With DFT-PBEsol, we obtain for Al₄Ga₂AsP₅ (space group P1, no. 1) a volume of 20.7 Å³/atom.